- LiCs$_{2}$AsS$_{4}$ in Fddd: r2SCAN meta-GGA r²SCAN bandgap excluding SOC 2.47 eV
- Cs2PdCl2F2 in Cmmm: r2SCAN meta-GGA r²SCAN bandgap excluding SOC 2.00 eV
- Ba4PbZr3O12 in Im-3m: r2SCAN meta-GGA r²SCAN bandgap excluding SOC 2.81 eV
- C$_{8}$H$_{6}$N$_{6}$NiZn in C2/c: r2SCAN meta-GGA r²SCAN bandgap excluding SOC 3.38 eV
- InNa$_{5}$Cl$_{6}$ in C2/m: r2SCAN meta-GGA r²SCAN bandgap excluding SOC 3.75 eV
- C$_{28}$H$_{46}$Li$_{2}$N$_{4}$ in P$\bar{1}$: r2SCAN meta-GGA r²SCAN bandgap excluding SOC 0.65 eV
- C$_{23}$H$_{30}$O$_{9}$ in P1: r2SCAN meta-GGA r²SCAN bandgap excluding SOC 4.05 eV
- GaInLi$_{2}$S$_{4}$ in I$\bar{4}$: r2SCAN meta-GGA r²SCAN bandgap excluding SOC 3.10 eV
- ZrO$_{2}$ in P4/nbm: r2SCAN meta-GGA r²SCAN bandgap excluding SOC 4.59 eV [lab value: ZrO2 (phase not stated): band gap = 5.8 eV (indirect)]
- C$_{6}$H$_{6}$NO$_{6}$P in P2$_{1}$: r2SCAN meta-GGA r²SCAN bandgap excluding SOC 2.91 eV
- PbCs$_{2}$O$_{2}$ in P$\bar{1}$: r2SCAN meta-GGA r²SCAN bandgap excluding SOC 2.15 eV
- SrCs$_{2}$H$_{2}$Cl$_{2}$ in I4/mmm: r2SCAN meta-GGA r²SCAN bandgap excluding SOC 4.11 eV